First-principles data

Compound; Space group; Case; Functional; Remark; Result
CaSi2; No. 166; complex of one Ca atom on an Si site and one Si vacancy; r²SCAN + transition-state theory with r²SCAN vibrations; "this method missed its lab check on diffusion in compounds; a lower path may exist"; log10 D_defect (cm²/s) at 300 °C, in-plane (⊥ c) -24.6
free-standing monolayer GaTe; -; -; G0W0@r²SCAN; -; theoretical E_gap 2.87 eV
He + V system (two neutral atoms in free space); -; lowest electronic state identified; scalar-relativistic r²SCAN; -; "E_HOMO at R = 0.6 Å -4.55 eV; E_HOMO at R = 0.7 Å -4.46 eV; E_HOMO at R = 0.8 Å -4.28 eV; E_HOMO at R = 0.9 Å -4.11 eV; E_HOMO at R = 1 Å -3.96 eV; E_HOMO at R = 1.1 Å -2.46 eV"
D022-TiGa3; No. 139; (101) single crystal, transport along [010], fully diffuse surface scattering (p = 0); r²SCAN + a Boltzmann size-effect model; "not checked against measurements; its bulk resistivity comes from a calculation that missed its lab check"; "electrical resistivity as a 5 nm thin film at 295 K 30.4 μΩ·cm; electrical resistivity as a 10 nm thin film at 295 K 21.2 μΩ·cm; electrical resistivity as a 20 nm thin film at 295 K 16.1 μΩ·cm"